First-principles data

With r2SCAN, we obtain for YAg4Ga2 (Cmmm) a D(EF) of 0.47 per eV per atom. Calculations on CaPt2O4 (P42/mmc) with r2SCAN yield a D(EF) of 0.64 per eV per atom. Calculations on Sc12GaAl3 (P4/mmm, no. 123) with r2SCAN yield a D(EF) of 0.75 per eV per atom. With r2SCAN+rVV10, we obtain for Zn2SnSb2 (I4cm, no. 108) a D(EF) of 0.22 per eV per atom.